{"formula": "model SiOCH: methylated a-SiO2, 2.8 Si-CH3 nm⁻², 1.4 OH nm⁻²", "case": "reaction Ru(tmm)(CO)3 → Ru(tmm)(CO)2* + CO (Ru(tmm)(CO)3 = tricarbonyl(trimethylenemethane)ruthenium) at a full inhibitor layer of HCOOH (bound by HCOOH + OH* → CHO2* + H2O; 1.4 per nm²), less one molecule per cell,, 1.45 nm² surface unit cell", "xc": "r2SCAN+rVV10", "remark": "not checked against measurements; one patch of a glass that a learned potential made; the slab may have a lower form", "reaction energy (from the separated reactants to the adsorbed products) [eV]": 0.96, "reaction energy (from the separated reactants to the separated products) [eV]": 1.18}
{"formula": "C6* ring-to-chain transformation on the Al-terminated (100) surface of RuAl", "case": "chain-C6: a chain of bare carbon atoms, ring-C6: a ring of bare carbon atoms", "xc": "RPBE//rev-vdW-DF2", "remark": "not checked against measurements", "reaction energy (each species adsorbed separately) [eV]": -2.04}